Computed values

r2SCAN run on cubic RhAl (rhodium aluminide) (Pm-3m, cubic), free-standing [100] nanowire (d = 0.48 nm), 4 atoms per unit cell, composition Al2Rh2, T = 300 K, transport along the wire axis (remark: not checked against measurements; magnetic here, unlike the bulk, perhaps spuriously) finished: ballistic conductance Gb = 2.00 G₀, ballistic electrical conductance divided by cross-section area = 0.874 ×10¹⁵ S/m², ballistic conductance per unit area relative to bulk = 1.86, conductivity relative to bulk at the same constant relaxation time = 2.07, percentage of ballistic conductance carried by majority-spin electrons = 50 %